crystal	case	functional	remark	initial-state Ga 1s binding-energy shift (relative to its element's mean in the defect-free film) [eV]	initial-state Ga 1s binding-energy shift (relative to the same atom without the defect) [eV]
Ga2O3 (amorphous)	Ga atom (bonded to 5 O; 2.51 Å from the defect) at interstitial H (charge +1; as a hydroxyl; nearest metals Ga at 2.3 Å, Ga at 2.4 Å, Ga at 2.4 Å, Ga at 2.5 Å and Ga at 2.9 Å)	r²SCAN	not checked against measurements; a learned potential made the glass; without the cell's charged background, about 0.2 eV higher per unit of positive charge; with the core hole its sign may differ	-0.02	0.32
amorphous GaZnO_x (Ga/Zn = 1/2)	Ga atom (bonded to 4 O; 3.02 Å from the defect) at an O vacancy (charge +2; the missing O was bonded to 1 Ga and 2 Zn; nearest metals Ga at 1.9 Å, Zn at 2.6 Å, Zn at 3.0 Å, Ga at 3.0 Å and Zn at 3.6 Å)	r²SCAN	not checked against measurements; a learned potential made the glass; without the cell's charged background, about 0.2 eV higher per unit of positive charge; with the core hole its sign may differ	-0.07	0.07
amorphous GaZnO_x (Ga/Zn = 5/1)	Ga atom (bonded to 4 O; 3.64 Å from the defect) at interstitial H (charge -1; as H on metal; nearest metals Ga at 1.6 Å, Zn at 2.0 Å, Ga at 3.1 Å, Zn at 3.1 Å and Zn at 3.2 Å)	r²SCAN	not checked against measurements; a learned potential made the glass; usually not the lowest form at this charge; includes a lasting rearrangement of the glass; without the cell's charged background, about 0.2 eV higher per unit of positive charge; with the core hole its sign may differ	0.31	0.05
amorphous indium gallium zinc oxide with an atomic ratio of In:Ga:Zn = 1:4:1	Ga atom (neighbours O at 1.83, 1.85 and 1.86 Å; H at 1.57 Å; nearest metal Zn at 3.01 Å; 1.57 Å from the defect) at an O vacancy with one H 3.1 Å away (charge -1; as H on metal; the missing O was bonded to 3 Ga; the metals nearest to the vacant site are Ga at 1.6 Å, Ga at 2.3 Å, Ga at 2.6 Å, Ga at 3.0 Å and Zn at 3.2 Å)	r²SCAN	not checked against measurements; a learned potential made the glass; it may ionize in a larger cell; metals trap two of the electrons, and in HSE06 such forms are almost never as stable as charge +1; includes a lasting rearrangement of the glass; without the cell's charged background, about 0.2 eV higher per unit of positive charge; with the core hole its sign may differ	-0.19	0.01
amorphous InGaO_x (In/Ga = 1/2)	Ga atom (bonded to 4 O; 2.82 Å from the defect) at interstitial H (charge -1; as H on metal; nearest metals Ga at 1.6 Å, In at 2.5 Å, Ga at 2.7 Å, Ga at 2.8 Å and In at 3.5 Å)	r²SCAN	not checked against measurements; a learned potential made the glass; usually not the lowest form at this charge; includes a lasting rearrangement of the glass; without the cell's charged background, about 0.2 eV higher per unit of positive charge; with the core hole its sign may differ	-0.16	-0.02
amorphous GaZnO_x (Ga/Zn = 2/1)	Ga atom (neighbours O at 1.87, 1.92, 1.96 and 2.08 Å; H at 1.61 Å; nearest metal Zn at 2.86 Å; 1.61 Å from the defect) at an O vacancy with one H 2.5 Å away (charge -1; as H on metal; the missing O was bonded to 2 Ga and 2 Zn; the metals nearest to the vacant site are Zn at 1.6 Å, Ga at 2.1 Å, Ga at 2.2 Å, Zn at 2.4 Å and Ga at 3.6 Å)	r²SCAN	not checked against measurements; a learned potential made the glass; metals trap two of the electrons; without the cell's charged background, about 0.2 eV higher per unit of positive charge; with the core hole its sign may differ	-0.40	0.01
amorphous indium gallium zinc oxide with an atomic ratio of In:Ga:Zn = 2:3:1	Ga atom (bonded to 4 O; to 5 O without the defect; 2.40 Å from the defect) at an O vacancy (charge +2; the missing O was bonded to 1 In and 2 Ga; nearest metals Ga at 2.4 Å, In at 2.5 Å, Ga at 3.4 Å, In at 3.4 Å and Ga at 3.4 Å)	r²SCAN	not checked against measurements; a learned potential made the glass; includes a lasting rearrangement of the glass; without the cell's charged background, about 0.2 eV higher per unit of positive charge; with the core hole its sign may differ	-0.19	0.18
amorphous InGaZnO4 (cooled at 270 K/ps)	Ga atom (bonded to 4 O; 3.89 Å from the defect) at two interstitial H from a split H2 (charge 0; as one H on metal and a hydroxyl; the metals nearest to either H are Zn at 1.7 Å, In at 2.1 Å, Zn at 2.5 Å, Zn at 2.5 Å and In at 2.7 Å)	r²SCAN	not checked against measurements; a learned potential made the glass; with the core hole its sign may differ	0.12	-0.03
amorphous InGaO_x (In/Ga = 1/1)	Ga atom (bonded to 4 O; 2.98 Å from the defect) at interstitial H (charge -1; as H on metal; nearest metals Ga at 1.5 Å, Ga at 2.6 Å, Ga at 2.9 Å, In at 2.9 Å and Ga at 3.0 Å)	r²SCAN	not checked against measurements; a learned potential made the glass; usually not the lowest form at this charge; includes a lasting rearrangement of the glass; without the cell's charged background, about 0.2 eV higher per unit of positive charge; with the core hole its sign may differ	-0.35	-0.29
amorphous GaZnO_x (Ga/Zn = 1/1)	Ga atom (bonded to 6 O; to 5 O without the defect; 3.26 Å from the defect) at an O vacancy (charge +2; the missing O was bonded to 2 Ga and 1 Zn; nearest metals Zn at 1.6 Å, Ga at 2.2 Å, Ga at 2.6 Å, Zn at 3.2 Å and Ga at 3.3 Å)	r²SCAN	not checked against measurements; a learned potential made the glass; includes a lasting rearrangement of the glass; without the cell's charged background, about 0.2 eV higher per unit of positive charge; with the core hole its sign may differ	-0.34	-0.42
amorphous indium gallium zinc oxide with an atomic ratio of In:Ga:Zn = 1:3:6	Ga atom (with a share of the trapped electrons; neighbours O at 1.88, 1.91 and 1.92 Å; nearest metal Zn at 2.56 Å; 1.56 Å from the defect) at an O vacancy (charge 0; the missing O was bonded to 1 Ga and 3 Zn; nearest metals Zn at 1.4 Å, Ga at 1.6 Å, Zn at 2.4 Å, Zn at 2.6 Å and Zn at 3.3 Å)	r²SCAN	not checked against measurements; a learned potential made the glass; includes a lasting rearrangement of the glass; with the core hole its sign may differ	-0.23	-0.11
amorphous InGaO_x (In/Ga = 3/1)	Ga atom (bonded to 5 O; 3.76 Å from the defect) at an O vacancy (charge 0; the missing O was bonded to 3 In and 1 Ga; nearest metals In at 1.8 Å, In at 2.0 Å, Ga at 2.1 Å, In at 2.7 Å and Ga at 3.7 Å)	r²SCAN	not checked against measurements; a learned potential made the glass; it may ionize in a larger cell; with the core hole its sign may differ	-0.31	0.04